Within DFT-r2SCAN, PbGeTi2O6 in I4mm (remark: doubtful: the cell and its end members may not have kept one structure) is found to have an enthalpy of mixing ΔH$_{mix}$ from the P4mm end members PbTiO$_3$ and GeTiO$_3$ of -19.09 meV/atom.